Crystal; Space group; Functional; Formation energy from the elements [eV/atom]
CoGaNbO6; P42nm; r2SCAN+U; -1.99